Simulation summary

Crystal & Symmetry & System & Theory & Remark & Result \\
\hline
orthorhombic ordered CsSnCl$_{2.5}$I$_{0.5}$ & Amm2 & - & HSE06 & - & lowest zone-center optical phonon frequency (negative if imaginary) -93.16 cm-1 \\
trigonal TaWN$_2$ & P31m & - & HSE06 & - & theoretical bandgap 0.00 eV \\
tetragonal ordered K$_2$S$_{0.5}$Se$_{0.5}$ & P4/mmm & - & PBEsol & without LO-TO splitting & top zone-centre optical mode 167 cm-1 \\
monoclinic Ba$_2$AgAuO$_4$ & C2/m & - & r2SCAN-L & doubtful: the cell and its end members may not have kept one structure & energy of mixing ΔE$_{mix}$ (reference states: BaAuO$_2$ and BaAgO$_2$, both in space group C2/m) 43.73 meV/atom \\
tetragonal ZrTi$_2$CuIn$_2$ & I4/mmm & - & HSE06 & - & theoretical bandgap 0.00 eV \\
tetragonal CaPdGa$_2$Sn & I4mm & on the lattice of CaPdGa2Ge & PBEsol & - & lowest zone-center optical phonon frequency (negative if imaginary) 63.45 cm-1 \\
monoclinic Mg$_2$PdAuAl & C2/c & - & HSE06 & doubtful & energy of mixing ΔE$_{mix}$ (reference states: Mg$_2$Pd$_2$Al and Mg$_2$Au$_2$Al, both in space group Immm) -15.34 meV/atom \\
monoclinic ordered RbLiCdSe$_{1.5}$S$_{0.5}$ & C2 & - & HSE06 & - & theoretical bandgap 2.57 eV \\